First-principles data

DFT-r2SCAN gives tetragonal Zn2Ni6C [#123] a net magnetic moment μ of 0.0 μ_B/atom.
DFT-r2SCAN predicts that CeNi [Cmcm] has a net magnetic moment μ of 0.4 μ_B/atom.
r2SCAN+rVV10 gives cubic TaCs2I6 [#225] a net magnetic moment μ of 0.1 μ_B/atom.
DFT-r2SCAN gives tetragonal CrPtO4 [#109] a net magnetic moment μ of 0.3 μ_B/atom.
DFT-r2SCAN gives Y4MgPd [F-43m] a net magnetic moment μ of 0.1 μ_B/atom.
r2SCAN+U+rVV10 gives Rb3KMn2Cl9 [P-3m1] a net magnetic moment μ of 0.6 μ_B/atom.
DFT-r2SCAN predicts that trigonal In2V3HfC2 [#156] has a net magnetic moment μ of 0.0 μ_B/atom.
DFT-r2SCAN predicts that orthorhombic RuCr5V6 [#71] has a net magnetic moment μ of 0.2 μ_B/atom.
r2SCAN+U gives rhombohedral TiHfF6 [#166] a net magnetic moment μ of 0.0 μ_B/atom.
DFT-r2SCAN gives Cr2PdPt5 [Pbam] a net magnetic moment μ of 0.0 μ_B/atom.
r2SCAN+rVV10 predicts that tetragonal AmCsCl3 [#127] has a net magnetic moment μ of 1.4 μ_B/atom.
r2SCAN+U predicts that monoclinic Ce2CaK3O6 [#12] has a net magnetic moment μ of 0.1 μ_B/atom.
r2SCAN+rVV10 gives monoclinic Np2TlK3S6 [#12] a net magnetic moment μ of 0.0 μ_B/atom.
DFT-r2SCAN gives cubic InFeV6 [#200] a net magnetic moment μ of 0.1 μ_B/atom.
DFT-r2SCAN gives monoclinic Os2Lu5O12 [#12] a net magnetic moment μ of 0.0 μ_B/atom.
r2SCAN+U+rVV10 predicts that hexagonal VCsI3 [#194] has a net magnetic moment μ of 0.0 μ_B/atom.
r2SCAN+U gives monoclinic MoSr3LiO6 [#15] a net magnetic moment μ of 0.1 μ_B/atom.
DFT-r2SCAN gives Mg2Co2Ge [P4/mbm] a net magnetic moment μ of 0.0 μ_B/atom.
DFT-r2SCAN gives tetragonal Ni14FeSb [#123] a net magnetic moment μ of 0.7 μ_B/atom.
r2SCAN+U gives monoclinic Co2O3H3Br [#12] a net magnetic moment μ of 0.3 μ_B/atom.
DFT-r2SCAN gives orthorhombic NiCoHf2 [#38] a net magnetic moment μ of 0.0 μ_B/atom.
r2SCAN+U predicts that rhombohedral TiCr3Na3O8 [#166] has a net magnetic moment μ of 0.0 μ_B/atom.
r2SCAN+U gives triclinic V6CuO15 [#2] a net magnetic moment μ of 0.0 μ_B/atom.
DFT-r2SCAN gives KYbMo2O8 [Pbcn] a net magnetic moment μ of 0.1 μ_B/atom.
r2SCAN+U predicts that monoclinic TaCeO4 has a net magnetic moment μ of 0.2 μ_B/atom.
DFT-r2SCAN predicts that cubic ZnRuCrNb [#216] has a net magnetic moment μ of 0.7 μ_B/atom.
r2SCAN+U+rVV10 gives monoclinic Co2ZnCl6 [#15] a net magnetic moment μ of 0.0 μ_B/atom.
r2SCAN+U predicts that monoclinic UCrBaO6 [#5] has a net magnetic moment μ of 0.2 μ_B/atom.
DFT-r2SCAN gives cubic GaIrRhMn [#216] a net magnetic moment μ of 0.0 μ_B/atom.
DFT-r2SCAN predicts that orthorhombic Pt4Co3Mn [#51] has a net magnetic moment μ of 1.4 μ_B/atom.
DFT-r2SCAN predicts that cubic CoEuLaH6 [#216] has a net magnetic moment μ of 1.0 μ_B/atom.
DFT-r2SCAN gives tetragonal Al5Ti2Y [#139] a net magnetic moment μ of 0.0 μ_B/atom.